Computed values

crystal & symmetry & system & functional & density of states within about 0.4 eV of the Fermi level [states/eV per atom] \\
\hline
In5 Te6 & C2/m & neutral Te monovacancy (site 2 of 2), 33-atom cell & r²SCAN+SOC & 0.282 \\